La3HfBi5 [P63/mcm], (0001) surface, ending in HfBi2 over La3Bi3 / r²SCAN+rVV10 / work function: 3.8 eV